First-principles data

- Y2C3N6 (C2/m): r2SCAN meta-GGA (remark: without LO-TO splitting) highest phonon wavenumber at q = 0 (without LO–TO splitting) 2105 cm⁻¹
- HfMoS4 (R3m): r²SCAN+rVV10 DOS within ~0.2 eV of EF 0.202 states/eV per atom
- alpha-Li3BN2: SOGGA (remark: without LO-TO splitting) highest phonon wavenumber at q = 0 (without LO–TO splitting) 1696 cm⁻¹
- Cd3Pt4Zn (I4/mmm): HSE06 hybrid DFT calculated bandgap 0.00 eV
- TaPt (Cmcm), under biaxial strain of +1.5% in the (010) plane: HSE06 hybrid DFT calculated bandgap 0.00 eV [measured: unstrained TaPt (phase not stated): band gap = 0 eV (a metal, no gap)]
- Pb2Cd2S3Te (Cm), uniaxially strained by +0.8% along [010]: HSE06 hybrid DFT (remark: without LO-TO splitting) highest phonon wavenumber at q = 0 (without LO–TO splitting) 238 cm⁻¹
- Sn3CdO4 (Amm2): r²SCAN+rVV10 V/N 16.8 A^3/atom
- LaZnAl (Imm2): N12 ΔHf -0.47 eV/atom
- Ca6Te2Se3 (C2/m): DFT (PBEsol) bulk elastic modulus 39 GPa
- Cs4IrO4 (C2/m): optB86b-vdW (remark: doubtful: it includes the strain energy of another functional's geometry) ΔHf -1.37 eV/atom
- Ga2AlBP4 (R3m), -2.25% biaxial strain in (11-20), no Poisson relaxation: DFT (PBEsol) strain energy Es 14.56 meV atom⁻¹, average in-plane stress (tensile positive) -6.032 GPa
- TaV2N3 (R32): optB88-vdW DOS within ~0.2 eV of EF 0.118 states/eV per atom